1. monoclinic ZrO2, space group P21/c, doped with erbium (6.25% of cation sites) and containing 1.56% compensating oxygen vacancies, epitaxially strained to the (111) plane of the polar phase at +2% biaxial strain, in its own lowest-energy orientation, single Zr30Er2O63 SQS: HSE06 on r²SCAN+rVV10 geometries (remark: not checked against measurements; 4f levels left out) HOMO energy relative to the polar Pca2_1 film, anion-aligned -0.20 eV, conduction-band offset relative to the polar Pca21 film (anion-aligned) 0.01 eV
2. W at the Σ7 (321)[-111] symmetric tilt grain boundary in fcc Rh, substituting for Rh 0.5 Å from the boundary plane, one solute atom per 0.81 nm²: DFT-r2SCAN (remark: this method missed its lab check) impurity segregation energy with respect to the substitutional position in bulk Rh (negative = attractive) 0.13 eV
3. interstitial P in the subsurface of Si-terminated tetragonal WSi2(112), P areal density 1.2 nm⁻², energetically preferred site in the top 2.15 Å of the solid: r²SCAN+rVV10 on rescaled rev-vdW-DF2 geometries (remark: the same calculation in rev-vdW-DF2 missed its lab check on pure metals; a host atom moved far off its site; metastable, as a structure with a displaced host atom lies over 1 eV lower) E_abs(P) vs. PH3(g) − 3/2 H2(g) (exothermic if < 0) 3.96 eV, E_rel with respect to P_ads 4.99 eV
4. solid Dy(C5Me5)2(allyl), I-4 phase, molecular solid, 4 formula units in each primitive cell: rev-vdW-DF2 mean bond length ⟨d(Dy–C)⟩ 2.640 angstrom, shortest intermolecular d(C···H) 2.58 angstrom, shortest intermolecular d(C···C) 3.31 angstrom, shortest intermolecular d(H···H) 2.34 angstrom
5. amorphous Ga-Zn oxide (Ga:Zn = 1:5), O atom (neighbours Ga at 1.82 Å (which has 4 O), Zn at 1.96 Å (4 O), Zn at 1.97 Å (4 O)), defect-free, quenched sample 4, 1 eV broadening, energy scale calibrated to ZnO's measured peak: r²SCAN with half a core hole (remark: not checked against measurements; a learned potential made the glass) O K-edge absorption cross section at the 1st of 2 peaks 1.22 Mb, maximum cross-section σ_max of O K-edge absorption peak 2 of 2 0.53 Mb
6. alpha-quartz SiO2 [P3221], Sn on Si's site next to a vacancy of O, in its lowest form at each charge: DFT-HSE06 (remark: the supercell may bias an open shell's anisotropy; not checked against measurements) ΔE_f (q = -1, E_F = E_VBM) at a hydrostatic volume change ΔV/V_0 = -1.5% 34 meV, ΔE_f (q = -1, E_F = E_VBM) at a hydrostatic volume change ΔV/V_0 = +1.5% -35 meV, formation energy at -2% (001) biaxial strain relative to the unstrained crystal, charge state -1, Fermi level at the valence band maximum 79 meV, formation energy at +2% (001) biaxial strain relative to the unstrained crystal, charge state -1, Fermi level at the valence band maximum -95 meV, strain-induced shift in formation energy for the lowest-energy defect orientation, uniaxial stress along [100], -1% strain, q = -1, E_F = E_VBM 3 meV, strain-induced shift in formation energy for the lowest-energy defect orientation, uniaxial stress along [100], +1% strain, q = -1, E_F = E_VBM -62 meV
7. Ga_Si near the interface of the Si3N4-capped polar faces of Al0.25Ga0.75N, 2.8 Å into the amorphous Si3N4 from interface 2, the N face, (000-1), of Al0.25Ga0.75N against Si3N4, at a site bonded to 4 N: DFT-r2SCAN (remark: one site in one model; shallow levels aren't counted) most stable defect charge state with the Fermi energy at the valence-band maximum of Al0.25Ga0.75N 1 e, most stable defect charge when the Fermi energy is at the bottom of the Al0.25Ga0.75N conduction band -1 e
8. layered hexagonal (held flat) ZnO with Li on 8.33% of the cation sites and Y on 8.33% of the cation sites, stress-free, one quasi-random Zn40Li4Y4O48 cell: r²SCAN+rVV10 average Bader charge of Zn 1.30 e, average Bader charge of Li 0.90 e, average Bader charge of Y 2.15 e, average Bader charge of O -1.34 e